Simulation summary

When a free-standing 1.19 nm thick (111) film of Au in #225 (slab of 5 atomic layers, ordered F adlayer (6.8 atoms/nm²) on the top surface) is calculated with r2SCAN meta-GGA, the adsorption height of F relative to the highest film atom is 1.56 angstrom and the shortest F(ads)–Au interatomic distance is 2.21 angstrom.